Simulation summary

Task: estimate the DFT (r2SCAN) result for a VB2 contact on ZnO(0001).
Answer: interface energy -0.21 J/m²

Q: What does dielectric-dependent PBE0 give for Si0.8La0.2O1.9 deposited on Ge (remark: a learned potential made the glass; this method failed its lab check)?
A: The calculated insulator gap is 8.169 eV.

Q: What does r²SCAN+rVV10 with HSE06 band edges give for a tetragonal GeO2(100)/trigonal SrZn2As2(0001) junction?
A: The valence offset (film less substrate) is -3.89 eV and the conduction offset (film less substrate) is -1.23 eV.

Task: estimate the r²SCAN+rVV10 with HSE06 band edges result for a hexagonal BN(0001)/tetragonal TeO2(101) junction.
Answer: valence offset (film less substrate) 0.32 eV and conduction offset (film less substrate) 1.71 eV

Task: estimate the r²SCAN+rVV10 with HSE06 band edges result for a cubic SrTiO3(100)/monoclinic Ta2O5(110) junction.
Answer: valence offset (film less substrate) 0.30 eV and conduction offset (film less substrate) -1.05 eV

Q: What does r²SCAN+rVV10 give for I-42d ZnSnSb2(110) on Pmc21 ScAlN2(100) [wurtzite (11-20)]?
A: The work of separation is 1.05 J/m², the shortest distance across is 2.02 Å and the interface dipole is 2.74 eV.

Task: estimate the r²SCAN+rVV10 result for orthorhombic SrRuO3(010) deposited on cubic GaAs(100) (remark: this method failed a lab check: work of separation).
Answer: work of separation 1.96 J/m²

Q: What does r²SCAN+rVV10 give for cubic MgPd(110) deposited on trigonal Si3N4(10-10) (remark: this method failed a lab check: work of separation)?
A: The work of separation is 2.36 J/m².

Q: What does r²SCAN+rVV10 give for Cu(111) bonded to rutile-type MgF2(100)?
A: The spacing is 2.37 Å.

Task: estimate the HSE06+SOC result for Al0.75Ga0.25P0.625Sb0.375/In0.125Ga0.875As0.5625P0.4375 on GaAs(001).
Answer: electron barrier from the first layer into the second 0.001 eV, hole barrier from the first layer into the second 0.186 eV, calculated first layer's gap 1.372 eV and calculated second layer's gap 1.559 eV

Task: estimate the DFT (r2SCAN) result for a crystalline WC electrode on HfO2, interfacial oxygen 4.5 nm⁻² (remark: a learned potential made the glass; this method failed its lab check).
Answer: effective work function 5.303 eV

Task: estimate the r²SCAN+rVV10 with HSE06 band edges result for orthorhombic ScAlN2(110) [wurtzite (10-10)] covered by monoclinic NbAs2(20-1) (remark: this method failed a lab check: a barrier's change between two metals on one substrate).
Answer: electron barrier 1.97 eV and hole barrier 2.24 eV